Formula	Symmetry	System	Method	Remark	Formation energy E_f [eV]
Ge4SSe3	Pm	neutral Ge-on-S antisite, 32-atom cell, from the pure elements	DFT (LDA)	doubtful: it includes the strain energy of another functional's geometry	2.3
fluorite-type AuGa2	-	neutral point defect Ga(Au), gallium-rich, 24 atoms/cell	PET-MAD-S 1.6 (machine-learned potential)	-	0.2
MgAl3B8	Pmmm	neutral Al vacancy (site 2 of 2), 48-atom cell, from the pure elements	DFT-PBE	doubtful: it includes the strain energy of another functional's geometry	0.7
monoclinic GeSi2N4	P21/m, monoclinic	neutral point defect v(Si) (site 1 of 2), vs. pure elements, 28 atoms/cell	DFT-PBE	-	11.3
rhombohedral tin monotelluride	R-3m, rhombohedral	neutral point defect Sn(Te), +0.75% biaxial (0001) strain, 32-atom supercell, Te-rich conditions	MACE-MPA-0 (machine-learned potential)	-	1.8
trigonal MgCdZn2O4	P3m1, trigonal	neutral point defect v(Mg), vs. pure elements, 32 atoms/cell	DFT-PBE	doubtful: it includes the strain energy of another functional's geometry	7.9
CsBe2BO3F2	R32	neutral B vacancy, 36-atom cell, from the pure elements	MACE-MPA-0 (machine-learned potential)	-	10.8
Cs2PtCl6	Fm-3m	neutral Cs vacancy, 36-atom cell, from the pure elements	DFT-PBE	-	5.4
hexagonal SnGe3	P63mc, hexagonal	neutral point defect v(Ge) (next to 3 Ge and 1 Sn), tin-rich, 32 atoms/cell	DFT-PBEsol	doubtful	1.6
tetragonal SrCu2Sb2	P4/nmm, tetragonal	neutral point defect v(Sb) (5-fold site), vs. pure elements, 30 atoms/cell	DFT-PBEsol	-	2.7
trigonal PtNiTe2	P-3m1, trigonal	neutral point defect Pt(Ni), vs. pure elements, 36 atoms/cell	DFT-PBEsol	doubtful: it includes the strain energy of another functional's geometry	-0.3
orthorhombic PdCu7	Pmmm, orthorhombic	neutral point defect Cu(Pd), palladium-rich, 32 atoms/cell	MACE-MPA-0 (machine-learned potential)	-	0.3
tetragonal Hf3TiC2N2	P4mm, tetragonal	neutral point defect v(C) (next to 5 Hf and 1 Ti), vs. pure elements, 32 atoms/cell	r2SCAN+SOC	doubtful: it includes the strain energy of another functional's geometry	2.3
WMo3S6Se2	Pmm2	neutral S vacancy (next to 1 Mo and 2 W), 24-atom cell, from the pure elements	r2SCAN+D3(BJ)	-	3.6
zinc blende carborundum	-	neutral point defect He(i), silicon-rich, 54 atoms/cell	DFT-r2SCAN	-	3.1
zinc blende gallium(III) antimonide	-	neutral point defect Ga(Sb), gallium-rich, 32 atoms/cell	PW91	doubtful: it includes the strain energy of another functional's geometry	0.8
trigonal SnGeSi	P3m1, trigonal	neutral point defect v(Ge) (next to 4 Si), vs. pure elements, 24 atoms/cell	DFT (LDA)	doubtful: it includes the strain energy of another functional's geometry	2.0
Se	P3121	neutral Se vacancy, 27-atom cell, from the pure elements	PBE+D4	doubtful: it includes the strain energy of another functional's geometry	1.3
monoclinic Al4PAs3	Cm, monoclinic	neutral point defect v(As) (site 4 of 4), vs. pure elements, 32 atoms/cell	DFT-PBE	-	3.9
CoNiSi2	P21	neutral Si vacancy (next to 4 Co, 3 Ni and 6 Si), 32-atom cell, from the pure elements	PET-OMat-S (machine-learned potential)	-	0.4
ScZr	P3m1	neutral Zr vacancy (site 5 of 5), 40-atom cell, Sc-rich	rSCAN	doubtful: it includes the strain energy of another functional's geometry	2.3
trigonal Mo4S3Se5	P3m1, trigonal	neutral point defect v(S) (site 3 of 3), vs. pure elements, 36 atoms/cell	r2SCAN+D3(BJ)	-	3.5
Si	Ia-3	neutral O interstitial, 32-atom cell, from the pure elements	rSCAN	doubtful: it includes the strain energy of another functional's geometry	-3.1
KCoO2	Cmme	neutral Co vacancy, 32-atom cell, from the pure elements	DFT (LDA)	-	2.9